Compound & Symmetry & Case & Functional & Result \\
\hline
Nd$_{2}$NiRhC$_{4}$(111) & No. 25 & - & RPBE & adsorption energy of C by RPBE 2.37 eV \\
KNi$_{5}$TlS$_{2}$ & No. 123 & - & DFT-PBE & energy of formation -0.23 eV/atom \\
LaAu & Pnma & (001) surface & DFT-PBE & work function 2.89 eV \\
Mn3Fe6Ga3Ge2 & Cmcm & - & DFT-r2SCAN & volume 13.6 Å³/atom \\